With DFT-r2SCAN, we obtain for the a-Sc0.5Si0.5O1.07N0.46/GaN interface (remark: a learned potential made the glass) a gate insulator density ρ_ins of 3.062 g/cm3 and an insulator ε_∞ of 3.646.